DFT results

r2SCAN run on Mg2AgO6I (R3, no. 146), R3 order with 25% unlike pairs finished: cell length a = 5.370 Å, c-axis length = 13.44 Å, theoretical density = 5.630 g/cc, mean nearest-neighbour distance = 1.960 Å
PET-OMat-S (machine-learned potential) run on FeTlAl (I4mm, no. 107) finished: bulk modulus = 65 GPa
r2SCAN run on RbFe2F5 (Imma, no. 74) finished: net spin moment = 0.00 μ_B/atom
HSE06@PBE run on Ca2ZrSnS6 (P2_1/c, no. 14) finished: calculated Eg = 1.58 eV
WC run on L21 MnCo2Al (remark: doubtful: the average over energy may be far from the value at the Fermi level itself, and can even change the other way) finished: DOS near EF (about ±0.4 eV) = 0.758 states/eV per atom
r2SCAN run on InVO4-V, +2% biaxial strain in the (100) plane finished: harmonic mean of the directional hole effective masses = 1.224 m₀, energy difference ΔE with respect to the unstrained lattice = 6.527 meV per atom, average in-plane stress (tensile positive) = 4.961 GPa
HSE12+SOC run on WSnSe4 (Cm, no. 8) finished: DOS near EF (about ±0.2 eV) = 0.254 states/eV per atom
r2SCAN+D3(BJ) run on C6H14P4O4Te2 (P-1) finished: harmonic mean of the directional hole effective masses = 2.128 m₀
r2SCAN run on BaBiSe2F (P4/nmm) finished: me* = 0.16 m₀
PET-MAD-S 1.6 (machine-learned potential) run on HfNb2Ta6C6 (Immm) finished: cell volume per atom = 13.1 A^3/atom
r2SCAN run on In2Al10AsP7Sb4 (Cm, no. 8) finished: mean bond length between the In site and its 4 nearest neighbours = 2.540 Å
DD-r2SCANH run on Cs2SCl2Br4 (I4/mmm, no. 139) finished: calculated Eg = 3.40 eV